* gaseous Cr(OAc)3: PBE0-D3(BJ) central-atom-to-ligand Cr-O distance 1.995 angstrom, central Cr atomic charge from intrinsic atomic orbitals 1.50 e, Bader charge of the central Cr atom 1.89 e
* amorphous-phase HfO₂, θ(F) = 6.7 nm⁻², ligand transfer F* + BCl3 → Cl* + BFCl2, which hands Cl to a top Hf atom (originally bonded to 5 F and 1 O), 1.19 nm² surface cell: rev-vdW-DF2//r²SCAN+rVV10 (remark: r2SCAN+rVV10 missed its lab check on barriers; a higher saddle may lie on the way; a lower path may exist; much of the barrier may be the way back from a partly reacted state; one patch of a glass that a learned potential made; the barrier may be largely the molecule's release from another site; the surface is metastable, as it has a lower form) Ea from the adsorbed state 1.06 eV, apparent activation barrier relative to the separated reactants 0.00 eV, energy barrier of the back reaction from the adsorbed products 0.56 eV
* Cl- and NH-capped β-Si₃N₄(0001) (6.0 and 6.0 sites/nm², respectively), reaction Cl* + SiMe3(NMe2) → NMe2* + SiMe3Cl (SiMe3(NMe2) = (dimethylamino)trimethylsilane), 1.50 nm² supercell: optB88-vdW//r²SCAN+rVV10 (remark: r2SCAN+rVV10 missed its lab check on barriers; the saddle covers only part of the step) activation barrier relative to the adsorbed state 3.54 eV, ΔETS (vs. separated reactants) 2.97 eV
* initially bare Si0.5Ge0.5(100), with buckled dimers (p(2×2)), after adsorbing 6.5 F per nm², 1.23 nm² surface cell: r²SCAN+rVV10 (remark: a rebuilt layer, which a real surface needn't reach; one random arrangement of the alloy) average Bader charge, before surface modification, on surface Si atoms that receive 1 added F 0.04 e, avg. Bader partial charge, surface Si carrying 1 added F, after modification 0.99 e, average length of intact back bonds to Ge and Si before modification, for surface Si that bonds to 1 added F 2.380 angstrom, mean back-bond length after the modification step for surface silicon bearing 1 added F (intact bonds to germanium and silicon only) 2.401 angstrom
* initially clean amorphous Al₂O₃ after adsorption of 9.9 HF/nm², 1.11 nm² surface cell: r²SCAN+rVV10 (remark: a rebuilt layer, which a real surface needn't reach; one patch of a glass that a learned potential made; the slab may be too thin) pre-modification mean Bader charge, lifted surface O bonded to 2 added H -1.72 e, mean Bader charge after the modification, lifted surface O bonded to 2 H of the added atoms -1.29 e, mean intact O–Al back-bond length prior to modification for a raised surface O atom that binds 2 added H 1.726 angstrom, average length of the intact O–Al back bonds after surface modification (lifted surface O bonded to 2 added H) 1.958 angstrom
* bare Cu(111) versus amorphous HfO2 with 6.7 OH per nm², initial uptake of (cyclopentadienyl)tris(dimethylamido)hafnium after the inhibitor bis(dimethylamino)dimethylsilane (100 Pa; a full layer wherever it stays), precursor at 10 Pa: transition-state theory on rev-vdW-DF2//r²SCAN+rVV10 (no better than guessing on published processes) (remark: this method missed its lab check on sticking probabilities; first steps on ideal surfaces, not a film's selectivity; one patch of a glass that a learned potential made; this approach missed its lab check on selectivity; uptake on Cu(111) may be too high; uptake on HfO2 is rough) log10 of the uptake rate ratio of Cu(111) to HfO₂ at 150 °C 28.0, log10 of the uptake rate ratio of Cu(111) to HfO₂ at 250 °C 23.5, log10 of the uptake rate ratio of Cu(111) to HfO₂ at 350 °C 20.5
* polar orthorhombic (Pca21) ZrO2 with La on 6.25% of the cation sites and compensating vacancies on 1.56% of the O sites, (111) film at 0% biaxial strain, one quasi-random Zr30La2O63 cell, single domain, axis 1 the long one and 3 along the polarization as counted from fluorite: r2SCAN (remark: not checked against measurements) elastic stiffness constant C44 80 GPa, elastic stiffness constant C55 70 GPa, elastic stiffness constant C66 102 GPa
* amorphous form of AlF₃, ligand transfer F* + SiCl4 → Cl* + SiFCl3, which hands Cl to a top Al atom (originally bonded to 5 F), 1.39 nm² surface cell: rev-vdW-DF2//r²SCAN+rVV10 (remark: not checked against measurements; one site of one small amorphous model) adsorption energy before reaction (negative if bound) -0.58 eV, reaction energy ΔE = E(separated products) − E(separated reactants) -0.16 eV, energy of the adsorbed product state with respect to the separated reactants -0.52 eV, product desorption energy 0.37 eV